DFT results

formula  functional  remark  result
amorphous Ti47Hf30Al23 oxide  r2SCAN+rVV10  a learned potential made the glass  mass per unit volume 5.618 g/cc; Young modulus 144 GPa; avg. CN of cations 5.71; average bond length 1.978 Å; formation energy -3.41 eV per atom
a-Si0.68Al0.32O1.227N0.409  r2SCAN+rVV10  a learned potential made the glass  mass per unit volume 2.695 g/cc; Young modulus 122 GPa; avg. CN of cations 4.07; average bond length 1.715 Å; formation energy -2.47 eV per atom
a-(Ta2O5)0.562(ZnO)0.203(BaO)0.125(HfO2)0.109  r2SCAN+rVV10  a learned potential made the glass  mass per unit volume 7.535 g/cc; Young modulus 90.8 GPa; avg. CN of cations 5.80; average bond length 2.076 Å; formation energy -2.99 eV per atom
a-Si0.57Mg0.43O0.737N0.556  r2SCAN+rVV10  a learned potential made the glass  mass per unit volume 2.869 g/cc; Young modulus 147 GPa; avg. CN of cations 4.28; average bond length 1.868 Å; formation energy -2.15 eV per atom
a-(HfO2)0.83(Nb2O5)0.17  r2SCAN+rVV10  a learned potential made the glass  mass per unit volume 8.044 g/cc; Young modulus 139 GPa; avg. CN of cations 6.45; average bond length 2.082 Å; formation energy -3.46 eV per atom
amorphous Si60Y40 oxide  r2SCAN+rVV10  a learned potential made the glass  mass per unit volume 3.589 g/cc; Young modulus 80.9 GPa; avg. CN of cations 4.97; average bond length 1.985 Å; formation energy -3.33 eV per atom
Ta62Zr18B20 metallic glass  r2SCAN  a learned potential made the glass  mass per unit volume 12.84 g/cc; average CN 11.9; average bond length 2.890 Å; formation energy -0.0426 eV per atom
a-Si0.81Ta0.19O1.323N0.515  a learned potential  -  density (d) 3.569 g/cc; number density 71.33 atoms/nm³; cation coordination number (average) 4.175
Fe79Co7B14 metallic glass  r2SCAN  a learned potential made the glass  mass per unit volume 7.521 g/cc; average CN 12.3; average bond length 2.509 Å; formation energy 0.0537 eV per atom
a-(In2O3)0.307(ZnO)0.405(SnO2)0.288  r2SCAN+rVV10  a learned potential made the glass  mass per unit volume 6.513 g/cc; Young modulus 103 GPa; avg. CN of cations 5.25; average bond length 2.093 Å; formation energy -1.71 eV per atom
a-(Al2O3)0.72(Y2O3)0.28  r2SCAN+rVV10  a learned potential made the glass  mass per unit volume 3.801 g/cc; Young modulus 141 GPa; avg. CN of cations 5.08; average bond length 1.990 Å; formation energy -3.42 eV per atom
amorphous Si56Al44 oxynitride with 35% N  r2SCAN+rVV10  a learned potential made the glass  mass per unit volume 2.908 g/cc; Young modulus 160 GPa; avg. CN of cations 4.17; average bond length 1.754 Å; formation energy -2.32 eV per atom
amorphous Ta77Ti16Nb7 oxide  r2SCAN+rVV10  a learned potential made the glass  mass per unit volume 6.844 g/cc; Young modulus 98.3 GPa; avg. CN of cations 5.70; average bond length 1.952 Å; formation energy -3.05 eV per atom
a-Ge31Te69  r2SCAN+rVV10  a learned potential made the glass  mass per unit volume 5.396 g/cc; Young modulus 20.8 GPa; average CN 2.67; average bond length 2.676 Å; formation energy 0.0605 eV per atom
a-(Ta2O5)0.87(Al2O3)0.13  r2SCAN+rVV10  a learned potential made the glass  mass per unit volume 7.095 g/cc; Young modulus 88.3 GPa; avg. CN of cations 5.37; average bond length 1.937 Å; formation energy -3.03 eV per atom
amorphous Ta32Ti31Al27Si10 oxide  r2SCAN+rVV10  a learned potential made the glass  mass per unit volume 5.132 g/cc; Young modulus 105 GPa; avg. CN of cations 5.14; average bond length 1.890 Å; formation energy -3.13 eV per atom
a-(BaO)0.45(TeO2)0.55  r2SCAN+rVV10  a learned potential made the glass  mass per unit volume 5.256 g/cc; Young modulus 31.4 GPa; avg. CN of cations 5.25; average bond length 2.473 Å; formation energy -2.00 eV per atom
a-(HfO2)0.15(TiO2)0.09(TeO2)0.76  r2SCAN+rVV10  a learned potential made the glass  mass per unit volume 5.902 g/cc; Young modulus 57.8 GPa; avg. CN of cations 4.55; average bond length 1.990 Å; formation energy -1.69 eV per atom
amorphous Fe62Co24B14  r2SCAN  a learned potential made the glass  mass per unit volume 7.727 g/cc; average CN 12.4; average bond length 2.494 Å; formation energy 0.0350 eV per atom
a-Al0.39Si0.31Hf0.21Zr0.09O0.722N0.722  r2SCAN+rVV10  a learned potential made the glass  mass per unit volume 5.019 g/cc; Young modulus 174 GPa; avg. CN of cations 4.68; average bond length 1.925 Å; formation energy -2.26 eV per atom
a-(In2O3)0.655(Al2O3)0.115(HfO2)0.23  r2SCAN+rVV10  a learned potential made the glass  mass per unit volume 6.832 g/cc; Young modulus 119 GPa; avg. CN of cations 5.56; average bond length 2.113 Å; formation energy -2.24 eV per atom
Fe48Co26Al14Zr12 metallic glass  r2SCAN  a learned potential made the glass  mass per unit volume 7.103 g/cc; average CN 12.5; average bond length 2.664 Å; formation energy -0.0507 eV per atom
amorphous Si65La21Al14 oxide  r2SCAN+rVV10  a learned potential made the glass  mass per unit volume 3.333 g/cc; Young modulus 67.9 GPa; avg. CN of cations 4.61; average bond length 1.920 Å; formation energy -3.17 eV per atom
a-Ge16Si23Sb10Te51  r2SCAN+rVV10  a learned potential made the glass  mass per unit volume 4.854 g/cc; Young modulus 24.9 GPa; average CN 2.89; average bond length 2.609 Å; formation energy 0.0540 eV per atom